Computed values

Compound	Space group	Case	Functional	Volume [Å^3/atom]
Al4AsTe3	I4/mmm	-	HISS	23
BaSrZnSb2	Cmc21	-	HSE06	34
Zr2Mo	C2/m	-	PET-OMat-S (machine-learned potential)	20
AgSbS	C2/m	at 1.5 GPa	HSEsol	23